Q: What does r2SCAN+rVV10 give for one Kr atom in porous organosilicate glass (SiCOH) with a CH3:Si ratio of 2:3 (Si27C18O45H54 model) (at rest in the deepest energy well of a single cell, centered 2.71 Å from the closest atom of the undisturbed matrix, with a closest contact of 3.07 Å between Kr and H) (remark: the glass is a bond-switching model)?
A: The krypton partial charge from Bader analysis is 0.01 e, the largest shift in position of a host atom is 0.45 angstrom and the glass-network distortion energy ΔE_dist is 0.01 eV.

Task: estimate the DFT (r2SCAN) result for interstitial H (charge 0; as H on metal; nearest metals Zn at 1.7 Å, Zn at 2.3 Å, Zn at 2.9 Å, Ga at 3.1 Å and In at 3.4 Å) in amorphous InGaZnO4 of low density (5.24 g/cm³) (remark: not checked against measurements; a learned potential made the glass; this form is never the stable one in HSE06).
Answer: overall ESR hyperfine broadening from In, Ga and H nuclei (standard deviation σ) 19.2 mT, residual In, Ga and H hyperfine-induced ESR width without the dominant nucleus (SD of the full spectrum about its centre) 4.3 mT and PR_spin (fraction of cell, ≈170 atoms) 0.030

Q: What does LAK + Boltzmann transport with a constant mean free path give for hafnium silicon selenide (HfSiSe) (P4/nmm) (DFT-r2SCAN optimised crystal structure) (remark: not checked against measurements)?
A: The transverse orbital magnetoresistance Δρ/ρ at Bλ = 100 T nm (averaged over three axes) is 5.3 %, the transverse orbital magnetoresistance Δρ/ρ at Bλ = 1000 T nm (averaged over three axes) is 150 %, the longitudinal orbital magnetoresistance Δρ/ρ at Bℓ = 100 T nm, averaged over three axes is 3.4 % and the longitudinal orbital magnetoresistance Δρ/ρ at Bℓ = 1000 T nm, averaged over three axes is 43 %.

Task: estimate the r2SCAN+rVV10 result for the band of the symmetric N-H stretch of weakly hydrogen-bonded NH2 bonded to Si (the lower in wavenumber of 2 such; one mode per cell) at the reacting site before the step N-H* + Hf(NEtMe)4 → N-Hf(NEtMe)3* + HNEtMe on α-cristobalite SiO2(101) with 4.9 NH2 per nm² (1.6 nm² cell) (remark: one of several forms of this termination).
Answer: d_avg of the bonds involved in the stretching mode 1.018 angstrom, longitudinal interatomic force constant (Cartesian IFC) of the bond 40.0 eV/Å² and length of the H···N hydrogen bond 2.44 angstrom

Q: What does binary-encounter-Bethe (BEB) theory on Hartree-Fock orbitals with an ωB97M-V threshold give for gaseous Ga(O2CH)2 (name: bis(formato)gallium) (remark: not checked against measurements)?
A: The kiz (Maxwellian, Te = 2 eV) is 1.8e-16 m³/s, the kiz (Maxwellian, Te = 3 eV) is 1.4e-15 m³/s, the kiz (Maxwellian, Te = 5 eV) is 9.8e-15 m³/s and the kiz (Maxwellian, Te = 10 eV) is 5.8e-14 m³/s.

Q: What does r2SCAN ΔSCF on r2SCAN+rVV10 geometries give for a surface Rh atom (bonded to 9 Rh, and to C of the adsorbate; 0.1 Å above the adsorbate-free surface's top heavy atom; one of 2 alike) beside reacted CH2 (split into CH (on Rh) and H (on Rh)) on pristine Rh(111) (θ = 1.01 nm⁻²) (remark: other products may be lower)?
A: The Rh 3d5/2 binding energy (referenced to the Fermi level, calibrated to one measured line) is 307.12 eV, the Rh 3d5/2 CLS relative to the substrate component is -0.10 eV, the initial-state component of the Rh 3d5/2 binding energy shift with respect to the substrate line is -0.27 eV and the Rh 3d5/2 final-state shift vs. the substrate line is 0.17 eV.

Task: estimate the B2GP-PLYP-D3(BJ)//ωB97X-D3(BJ) result for the gas-phase ion-pair formation e⁻ + SiF3(NHtBu) → SiF2(NHtBu)⁺ + F⁻ + e⁻ (remark: not checked against measurements).
Answer: thermodynamic threshold energy at 0 K 10.59 eV

Task: estimate the r2SCAN+rVV10 result for the reaction O-H* + HfCl4 → O-HfCl3* + HCl at a full inhibitor layer of aniline (bound by aniline + OH* → C6H6N* + H2O; 4.2 per nm²), less one molecule per cell, on Cu2O(100) surface bearing 5.6 bridging OH groups per nm², representing the native oxide of copper (1.43 nm² supercell).
Answer: d(H–Cl) of the reacting pair at the TS 1.35 angstrom, d(Hf–O) of the reacting pair at the TS 1.99 angstrom, d(O–H) of the reacting pair at the TS 1.65 angstrom and d(Hf–Cl) of the reacting pair at the TS 2.77 angstrom

Task: estimate the DFT-PBEsol result for the band of the symmetric N-C stretch of CH3 bonded to N (mixed with the rock of CH3 bonded to N; one mode per cell) at the reacting site after the step SiMe3(NMe2) → SiMe3* + NMe2* on clean monoclinic HfO2(-111) surface (cell area 1.3 nm²) (remark: not checked against measurements; the product may have lower forms).
Answer: infrared intensity I⊥ (per cell, field perpendicular to the surface plane) 16 km/mol

Task: estimate the DFT (r2SCAN) result for Si-terminated fluorite CoSi2(111) with one adsorbed Si atom per cell (cut with its top layer 0.77 Å above the next (Co) layer, 147 Å² surface cell) (remark: not checked against measurements).
Answer: k∥-conserving fraction of electron reflection 0.74 and share of reflected electrons that change band 0.52

Q: What does ωB97X-D3(BJ) give for the gas-phase reaction Hf(N(CH3)2)4 + cyclo[CH2SiH2CH2SiH2] → Hf(CH2SiH2CH2SiH2N(CH3)2)(N(CH3)2)3 (second reactant: a molecular model of a carbosilane ring of two Si; surface modeled: a low-k organosilicate) (remark: the new group bends back onto the metal, which a surface may not allow)?
A: The Hf···N distance for the cleaved bond in the product is 2.58 angstrom, the Mayer bond order of the broken Hf-N bond in the product is 0.20, the distance between the newly bonded Hf and C atoms in the product is 2.29 angstrom, the Mayer bond order of the product's new hafnium–carbon bond is 0.94, the distance between the newly bonded Si and N atoms in the product is 1.77 angstrom and the Mayer bond order of the product's new silicon–nitrogen bond is 0.90.

Q: What does transition-state theory on r2SCAN+rVV10 give for the reaction Si-O + HF → Si-F + H-O of one molecule with one Si-O bond in amorphous SiOCN containing 11 atomic percent hydrogen (modeled as Si40O40N18C10H14) (at one 1.65 Å bond picked for a low transition state, with the attacked Si bonded to 1 O, 2 N and 1 C, and the leaving O to 2 Si at an angle of 121° to the bond) (remark: not checked against measurements; the glass is a bond-switching model; the highest of 2 saddles; no tunnelling or back reaction)?
A: The log₁₀(k0/s⁻¹) at 900 °C, with the zero-point term absorbed into the prefactor k0 is 12.0.